Au2InGa2 [P63/mmc] by PBEsol + SOC => electron phonon coupling lambda 0.46, three lowest branches share of lambda 27 %, superconducting temperature 0.40 K, superconducting temperature anisotropic 0.41 K, superconducting temperature by McMillan's formula 0.49 K, superconducting temperature by Allen and Dynes formula 0.50 K
Cs2Mn3Te4 [Ibam] by r²SCAN+rVV10 => rms displacement at 298 K (Te, a) 0.129 Å, rms displacement at 298 K (Te, b) 0.128 Å, rms displacement at 298 K (Te, c) 0.131 Å
KAlAs2O7 [P-1], at a temperature of 300 K by DFT (r2SCAN) => median free path (heat carriers) 3.0 nm, median speed (heat carriers) 2.1 km/s, median lifetime (heat carriers) 1.7 ps
Zr2Pt2InSb [I-42d] by r²SCAN + SOC (remark: The undoped crystal's own electrons and holes change the coefficient by 10 μV/K or more up to 10¹⁹ per cm³ at 900 K, and the second set's often at heavier doping and lower temperature too. Those values hang on the gap, and on giving electrons and holes the same relaxation time. HSE06 gives these bands a gap of 1.16 eV) => undoped conductivity over relaxation time (600 K) 0.00083 ×10¹⁸ per Ω m s, undoped conductivity over relaxation time (900 K) 0.033 ×10¹⁸ per Ω m s
CuIn2SeS3 [P1] by DFT (r2SCAN) => mean phonon frequency (Cu) 133 cm-1, mean phonon frequency (In) 117 cm-1, mean phonon frequency (Se) 138 cm-1, mean phonon frequency (S) 235 cm-1
AgGeNbO5 [C2/c], holes by r²SCAN + SOC (remark: The holes are so heavy that they may hop rather than move in bands, which the calculation assumes) => highest power factor over relaxation time (300 K) 12 ×10¹⁰ W/(m K² s), highest power factor over relaxation time (600 K) 11 ×10¹⁰ W/(m K² s), highest power factor over relaxation time (900 K) 10 ×10¹⁰ W/(m K² s)
Cu3SbSe4 [I-42m] by r²SCAN + SOC (remark: The undoped crystal's own electrons and holes change the coefficient by 10 μV/K or more up to 10²¹ per cm³ at 300 K, up to 10²¹ at 600 K and up to 10²¹ at 900 K, and the second set's often at heavier doping and lower temperature too. Those values hang on the overlap, and on giving electrons and holes the same relaxation time. r2SCAN can close a real gap. HSE06 gives these bands no gap) => undoped conductivity over relaxation time (300 K) 59 ×10¹⁸ per Ω m s, undoped conductivity over relaxation time (600 K) 62 ×10¹⁸ per Ω m s, undoped conductivity over relaxation time (900 K) 67 ×10¹⁸ per Ω m s
In5As3S3 [Pmm2] by HSE06 + SOC => undoped carriers of each sign (600 K) 9e+14 per cm³, undoped carriers of each sign (900 K) 3.9e+16 per cm³
Mg3ZnO4 [P4/mmm], at a temperature of 300 K by DFT (r2SCAN) => lattice thermal conductivity (a) 22 W/(m K), lattice thermal conductivity (b) 22 W/(m K), lattice thermal conductivity (c) 16 W/(m K)
Mg2PtAg [Fm-3m] by PBEsol + SOC => phonon energy below which half of the resistivity at 77 K lies 8.3 meV
SrCu(SeO3)2 [C2/c], at 600 K by DFT (r2SCAN) => frequency below which heat is carried (50%) 51 cm-1, frequency below which heat is carried (90%) 204 cm-1
SrCaZnAsP [Cmc21], holes by r²SCAN + SOC (remark: The undoped crystal's own electrons and holes change the coefficient by 10 μV/K or more up to 10¹⁸ per cm³ at 900 K, and the second set's often at heavier doping and lower temperature too. Those values hang on the gap, and on giving electrons and holes the same relaxation time. r2SCAN usually makes a gap too narrow. HSE06 gives these bands a gap of 1.39 eV) => highest power factor over relaxation time (300 K) 5.2 ×10¹⁰ W/(m K² s), highest power factor over relaxation time (600 K) 18 ×10¹⁰ W/(m K² s), highest power factor over relaxation time (900 K) 32 ×10¹⁰ W/(m K² s)